| crystal | space group | system | functional | remark | result |
|---|---|---|---|---|---|
| cubic metallic rhodium (Rh) | Fm-3m, cubic | self-supporting film (orientation (111), thickness 1.1 nm), thickness: 5 atomic layers, top-side adsorbate: ordered F at 8 atoms/nm², temperature: 300 K, transport direction: [1-21] | r2SCAN meta-GGA | not checked against measurements | width-normalised ballistic conductance for a chemical potential shift of -0.2 eV 23.6 G₀/nm; width-normalised ballistic conductance for a chemical potential shift of -0.1 eV 22.7 G₀/nm; width-normalised ballistic conductance for a chemical potential shift of +0.1 eV 21.7 G₀/nm; width-normalised ballistic conductance for a chemical potential shift of +0.2 eV 21.6 G₀/nm |
| the reaction Ru(C6H6)(tmm)(g) + 10 HCOOH(g) → Ru(s) + 20 CO(g) + 16 H2(g) | - | tmm: trimethylenemethane | rev-vdW-DF2 | this method missed its lab check, putting depositions too far uphill | reaction energy (electronic) 23.10 eV; Gibbs free energy change at 200 °C for gaseous reactants and products each at 1 bar 2.32 eV; Gibbs free energy change at 300 °C for gaseous reactants and products each at 1 bar -1.14 eV; Gibbs free energy change at 400 °C for gaseous reactants and products each at 1 bar -4.63 eV |
| clean TiN(100) surface | - | reaction HexSH → C6H13S* + H* (by S-H scission, with the H going to the surface's N; HexSH = hexanethiol), cell footprint 1.16 nm² | r2SCAN+rVV10 | - | dTS(H–N) of the bond formed in the reaction 1.45 Å; S–H separation at the saddle point for the bond that breaks 1.56 Å; minimum possible magnitude of the transition state's imaginary frequency 849 cm^-1 |
| gas-phase dissociative electron attachment e⁻ + Se(NH2)(NEtMe) → Se(NH2)⁻ + NEtMe | - | - | CCSD(T)//ωB97X-D3(BJ) | not checked against measurements | minimum energy thermochemically required for the reaction at 0 K 0.61 eV |
| P21/c monoclinic phase of HfO2 with Lu dopants on 3.12% of cation sites and Nb co-dopants on 3.12% | - | σ = 0, single SQS configuration, Hf30LuNbO64 | r2SCAN+rVV10 | not checked against measurements | B_VRH 187 GPa; isotropic aggregate shear modulus, (GV + GR)/2 103 GPa |
| SiO2 (amorphous, surface OH: 4.1 nm⁻²) | - | band of the bend of OH bonded to Si (the 4th highest in wavenumber of 4 such; 4 modes per cell) at the reacting site before the step O-H* + HfCl4 → O-HfCl3* + HCl, cell covering 1.5 square nanometres | DFT (PBEsol) | not checked against measurements; one small patch, and a learned potential made the glass | out-of-plane IR intensity per cell 110 km/mol |
| gaseous InCl(NMe2) | - | name: chloro(dimethylamido)indium | ωB97M-V//ωB97X-D3(BJ) | - | proportion of In 5s character in the extra electron's orbital in the optimised anion structure 46 %; proportion of In 5p character in the extra electron's orbital in the optimised anion structure 23 %; proportion of Cl 3p character in the extra electron's orbital in the optimised anion structure 12 %; proportion of N 2p character in the extra electron's orbital in the optimised anion structure 9 %; √⟨r²⟩ of the excess-electron orbital at the anion's equilibrium structure 2.1 Å |
| glassy In2O3 | - | O atom (bonded to 3 In; 3.70 Å from the defect) at interstitial H (charge -1; as H on metal; nearest metals In at 1.8 Å, In at 2.0 Å, In at 3.1 Å, In at 3.4 Å and In at 3.4 Å) | r2SCAN meta-GGA | such values missed their lab check; a learned potential made the glass; usually not the lowest form at this charge; includes a lasting rearrangement of the glass | oxygen-17 quadrupolar coupling C_Q 3.93 MHz; quadrupolar asymmetry 0.71 |
| Si36N22C28H54 model of a-SiCN:H at 39 at% H | - | reaction Si-CH3 + NH3 → Si-NH2 + CH4 of one molecule with one Si-CH3 bond, site selected as typical, Si–C distance 1.87 Å, first shell of 2 N and 2 C for the attacked Si, 3 H and 1 Si for the leaving C, Si–C–neighbor angles 107°, 111°, 115° | transition-state theory on r2SCAN+rVV10 | not checked against measurements; the glass is a bond-switching model; other bonds change too; may be several orders of magnitude too high; no tunnelling or back reaction | log10(r/s⁻¹) for the per-bond rate r at 25 °C and an equilibrium gas pressure of 1 bar -32.4 |
| gas-phase dissociative ionization e⁻ + Cu(acac)(NH3) → Cu(NH3)⁺ + acac + 2 e⁻ | - | acac: acetylacetonato | r2SCAN-D4//ωB97X-D3(BJ) | not checked against measurements | minimum energy thermochemically required for the reaction at 0 K 10.15 eV |
| tetragonal titanium monoaluminide (TiAl) | P4/mmm, tetragonal | L10 structure, in tension along [001], other stresses relaxed | DFT (PBEsol) | not checked against measurements; in r2SCAN an instability sets in before the peak | engineering strain at the peak of the tensile stress–strain curve 37.5 % |
| cubic cobalt disilicide (CoSi2) | Fm-3m, cubic | randomly distributed Co vacancies, concentration 36% on the cobalt sublattice, 12.1 per 100 sites overall | r2SCAN on PBEsol geometries | - | N(EF) 0.25 states/(eV atom) |